{"formula": "α-quartz SiO2(0001) with 9.7 geminal silanols per nm²", "case": "etch step (*O)2SiF2 + HF(g) + MeOH(g) → (*O)SiF3 + *OH + CH3OH(g) (HF breaking the Si-O back bond, with MeOH as the proton's relay), 1.44 nm² cell", "xc": "transition-state theory on rev-vdW-DF2//r²SCAN+rVV10", "remark": "r2SCAN+rVV10 missed its lab check on barriers; a higher saddle may lie on the way; a lower path may exist", "log10 k (k in s⁻¹, reaction from the adsorbed state, 25 °C)": -17.3, "log10 k (k in s⁻¹, reaction from the adsorbed state, 250 °C)": -5.1, "log10 k (k in s⁻¹, reaction from the adsorbed state, 600 °C)": 1.5}